First-principles data

| formula | space group | case | theory | result |
|---|---|---|---|---|
| PbTiO3 | R3m | gap: HSE06, wavelength: 589, thickness: 500 | an independent-particle absorption spectrum (r²SCAN+rVV10, shifted to HSE06's gap) | Abbe number 18.8 |
| LiGe2N3 | Cmc21, orthorhombic | - | a calculation of effective masses (r²SCAN on HSE06's structure, without spin-orbit coupling) | hole mass in the lightest direction 1.19 mₑ; hole mass in the heaviest direction 5.55 mₑ; holes' distance to the next band at their edge 0.06 eV; least vertical distance from the electrons' band to the next, near its edge, in r2SCAN 1.84 eV; holes' least distance to the next band, among the states near their edge 0.00 eV |
| Ni3In2Se2 (nickel indium selenide) | R-3m, rhombohedral | compare: mixture | PBEsol | volume in PBEsol 16.58 Å³ per atom; formation energy in PBEsol -0.352 eV per atom |
| intermetallic PtPb4 | P4/mcc, tetragonal | - | r²SCAN+rVV10 | net moment 0.00 μB per atom |
| KAu | Cmcm | - | r²SCAN+rVV10 | energy of formation -0.26 eV per atom |
| La3O3(BO3) | Cmc21, orthorhombic | - | r2SCAN | volume 15.1 Å³ per atom |
| CoSi (cobalt silicide) | P-62m, hexagonal | - | r²SCAN, from the Fermi surface | mean plasma frequency 5.33 eV |
| intermetallic LuZn2Ga2 | I4/mmm, tetragonal | spin-unpolarized | r2SCAN | energy of formation -0.38 eV per atom |